Simulation summary

At the r²SCAN level, Cs$_3$ReF$_8$ (P6$_3$mc) shows a Re atomic magnetic moment μ(Re) of 0.97 μB. At the r²SCAN level, BaLaIn (P4/nmm) shows a La atomic magnetic moment μ(La) of 0.13 μB and an In atomic magnetic moment μ(In) of -0.07 μB. According to r²SCAN+rVV10, RbCrSnTe$_3$ (P2$_1$/m) has a Cr atomic magnetic moment μ(Cr) of 3.21 μB. At the r²SCAN level, Sr$_2$TcH$_6$ (Fm-3m) shows a Tc atomic magnetic moment μ(Tc) of 0.46 μB. According to r²SCAN, Y$_2$Co$_3$Ge (P6$_3$/mmc) has an Y atomic magnetic moment μ(Y) of -0.27 μB and a Co atomic magnetic moment μ(Co) of 1.67 μB. At the r²SCAN level, Cs2AgF4 (Cmce) shows an Ag atomic magnetic moment μ(Ag) of 0.56 μB. At the r²SCAN level, LaY$_2$Fe$_9$ (R-3m) shows a La atomic magnetic moment μ(La) of -0.37 μB and an Y atomic magnetic moment μ(Y) of -0.53 μB. According to r²SCAN, Na$_4$ReO$_5$ (P-1) has a Re atomic magnetic moment μ(Re) of 0.42 μB. At the r²SCAN+rVV10 level, Tl2PuBr2Cl4 (C2/m) shows a Pu atomic magnetic moment μ(Pu) of 3.87 μB and a Br atomic magnetic moment μ(Br) of -0.03 μB. According to r²SCAN+U, Cs$_2$U(BO$_3$)$_2$ (R-3m) has a U atomic magnetic moment μ(U) of 1.70 μB. At the r²SCAN level, CrMnSb$_2$ (P-3m1) shows a Cr atomic magnetic moment μ(Cr) of 3.39 μB, a Mn atomic magnetic moment μ(Mn) of 3.95 μB and a Sb atomic magnetic moment μ(Sb) of -0.21 μB. According to r²SCAN, Co$_3$Ga$_3$Ge (R-3m) has a Co atomic magnetic moment μ(Co) of 0.60 μB. According to r²SCAN+U, RbPb2UBr8 (P2/m) has a U atomic magnetic moment μ(U) of 2.77 μB. According to r²SCAN+rVV10, Na3Ce2USe6 (C2/m) has a Ce atomic magnetic moment μ(Ce) of 1.05 μB and a U atomic magnetic moment μ(U) of 2.62 μB. At the r²SCAN level, Co$_6$AlSi (P4/mmm) shows an Al atomic magnetic moment μ(Al) of -0.06 μB and a Si atomic magnetic moment μ(Si) of -0.05 μB. At the r²SCAN level, TiV$_2$Co (Immm) shows a Ti atomic magnetic moment μ(Ti) of -0.21 μB, a V atomic magnetic moment μ(V) of -0.03 μB and a Co atomic magnetic moment μ(Co) of 1.17 μB. According to r²SCAN, BaUNi$_2$As$_2$ (P-3m1) has a Ba atomic magnetic moment μ(Ba) of 0.03 μB, a U atomic magnetic moment μ(U) of 2.00 μB, a Ni atomic magnetic moment μ(Ni) of -0.23 μB and an As atomic magnetic moment μ(As) of -0.03 μB. According to r²SCAN, RbIr(PO4)2 (R-3) has an Ir atomic magnetic moment μ(Ir) of 0.76 μB. At the r²SCAN+U+rVV10 level, KSrVCl$_6$ (P-31c) shows a V atomic magnetic moment μ(V) of 1.76 μB. At the r²SCAN level, Na3MnPu3S8 (R-3m) shows a Mn atomic magnetic moment μ(Mn) of 3.94 μB and a Pu atomic magnetic moment μ(Pu) of 4.52 μB. At the r²SCAN level, Ba$_5$CaMg$_3$ (P6$_3$/mcm) shows a Ca atomic magnetic moment μ(Ca) of 0.05 μB. According to r²SCAN, Ba$_4$AuSn (C2/c) has an Au atomic magnetic moment μ(Au) of 0.07 μB. According to r²SCAN+U, Na$_2$LiNpI$_6$ (R3) has a Np atomic magnetic moment μ(Np) of 3.86 μB. At the r²SCAN level, CrMn$_4$Co$_{10}$Si$_5$ (R-3m) shows a Cr atomic magnetic moment μ(Cr) of 1.99 μB. At the r²SCAN level, Ba3AuGa (C2/m) shows an Au atomic magnetic moment μ(Au) of -0.03 μB. According to r²SCAN+U, NaCr$_2$Cl$_6$ (C2/m) has a Cr atomic magnetic moment μ(Cr) of 3.15 μB. At the r²SCAN level, antiperovskite Mn$_3$CuN (Pm-3m) shows a Mn atomic magnetic moment μ(Mn) of 3.18 μB, a Cu atomic magnetic moment μ(Cu) of 0.05 μB and a N atomic magnetic moment μ(N) of -0.06 μB. In the lab, Mn3CuN (tetragonal, P4/mmm) shows an ordered moment of 2.85 μB (for Mn, Mn I and II sites, approximate). According to r²SCAN, TiMnCo2 (P4/mmm) has a Ti atomic magnetic moment μ(Ti) of -0.63 μB, a Mn atomic magnetic moment μ(Mn) of 3.37 μB and a Co atomic magnetic moment μ(Co) of 1.37 μB. At the r²SCAN+rVV10 level, Tl3RhPa2Se6 (C2/m) shows a Rh atomic magnetic moment μ(Rh) of 0.10 μB and a Pa atomic magnetic moment μ(Pa) of 0.65 μB. According to r²SCAN, Fe$_2$Rh$_4$GaAl (P4/mmm) has a Rh atomic magnetic moment μ(Rh) of 0.57 μB. At the r²SCAN level, Sc$_3$ZnO (P6$_3$/m) shows a Sc atomic magnetic moment μ(Sc) of 0.16 μB and a Zn atomic magnetic moment μ(Zn) of -0.03 μB. At the r²SCAN level, YTiFe10 (Pmmm) shows an Y atomic magnetic moment μ(Y) of -0.36 μB and a Ti atomic magnetic moment μ(Ti) of -1.25 μB.